Simulation summary

| Crystal | Symmetry | Theory | Remark | Formation energy referenced to the F-43m phases of TiNbMoCo and TiNbMoCu [meV per atom] |
|---|---|---|---|---|
| cubic Co₃CuMo₄Nb₄Ti₄ | P-43m, #215 | HSE06 hybrid DFT | doubtful: it includes the strain energy of another functional's geometry | 23.45 |